Computed values

Within SOGGA, LaNi2In2B (P4/mmm) is found to have a DOS near EF (about ±0.2 eV) of 0.657 states/eV per atom.
Within vdW-DF-C09, Ba4Pt (Pm-3m, cubic) is found to have a DOS near EF (about ±0.2 eV) of 0.607 states/eV per atom.
Nb2CuCS2 (P3m1) (-0.5% biaxial strain in the (11-20) plane) was studied in r2SCAN+SOC, where its DOS near EF (about ±0.2 eV) equals 0.244 states/eV per atom, its ΔE vs. the undeformed cell equals 0.744 meV atom⁻¹ and its mean in-plane stress (negative in compression) equals -1.634 GPa.
epsilon-Cu3Sn (Pmmn) (-0.8% biaxial strain in the (001) plane) was studied in r2SCAN-L, where its DOS near EF (about ±0.2 eV) equals 0.265 states/eV per atom.
C2Hf2Ta (R-3m, rhombohedral) was studied in r2SCAN-L, where its DOS near EF (about ±0.2 eV) equals 0.687 states/eV per atom.
Within PBEsol, WVC2 (R-3m) (on the lattice of WTiC2) is found to have a DOS near EF (about ±0.2 eV) of 0.558 states/eV per atom, an avg. Fermi velocity vF of 5.415 10⁵ m/s, a direction-averaged Drude plasma frequency of 7.021 eV, a ħω_p,ab of 7.085 eV, a c-axis Drude plasma frequency of 6.891 eV and a ρ × λ (directional average) of 5.966 10⁻¹⁶ Ω m².
Within LDA, Al2AsGa2N3 (P3m1, trigonal) is found to have a DOS near EF (about ±0.2 eV) of 0.139 states/eV per atom.
F6InMg (Fm-3m, cubic) was studied in LDA, where its DOS near EF (about ±0.2 eV) equals 1.238 states/eV per atom, its Hill shear modulus equals 21.98 GPa, its Hill-averaged Young's modulus equals 60.10 GPa, its second-order elastic constant C11 equals 180.3 GPa, its second-order elastic constant C12 equals 22.86 GPa and its second-order elastic constant C44 equals 5.70 GPa.